Computed values

Nb3Ru4Mo (P4/mmm, #123), fixed Nb3W4Mo cell by PBEsol → electronic DOS in a window of about ±0.2 eV centered on the Fermi energy 1.629 states/eV per atom
MgZn2Se3 (P63mc) by PBEsol → cell volume per atom 23.6 Å³/atom
CuAuCdSiTe4 (I-4, #82) by PBEsol → polycrystalline transverse sound velocity 1.727 km/s, elastic Debye temperature θD 188.7 K
NbVO5 (Pmn21), +0.8% biaxial strain in the (001) plane by r2SCAN → strain energy per atom 0.862 meV/atom, mean biaxial stress (tension positive) 1.295 GPa